Within DFT (r2SCAN), orthorhombic Y3Zn9Ga2 (Immm, orthorhombic) is found to have a reflectivity (450 nm) of 55 %, a reflectivity (550 nm) of 57 %, a reflectivity (633 nm) of 61 % and a reflectivity (650 nm) of 62 %.
Within DFT (r2SCAN), YAgAu3 (P21/m) is found to have a reflectivity (450 nm) of 48 %, a reflectivity (550 nm) of 57 %, a reflectivity (633 nm) of 60 % and a reflectivity (650 nm) of 62 %.